Simulation summary

compound; case; functional; remark; core-level Cl 2p3/2 binding energy (from the vacuum level of the adsorbate-free surface, calibrated to one measured line) [eV]
bare monoclinic HfO2(001); "Cl atom (bonded to Al, and to 2 Hf of the surface; Cl-Al 2.26 Å, Cl-surface Hf 2.63 to 3.06 Å) of intact adsorbed AlCl3, coverage 0.95 per nm²"; r2SCAN ΔSCF on r2SCAN+rVV10 geometries; "its lab check passed, but had no case like this; the surface is metastable, as it has a lower form; at best metastable, as a reacted form is lower"; 204.47